DFT results

Ti5Mg (P-6m2), (11-20) slab, 7.3 Å thick film
functional: DFT-HSE06
remark: doubtful: it includes the strain energy of another functional's geometry
surface energy: 1.78 J/m2

K2CdGeSe4 (I-42m), (100) surface, 11.9 Å film
functional: DFT-PBEsol
surface energy: 0.23 J/m2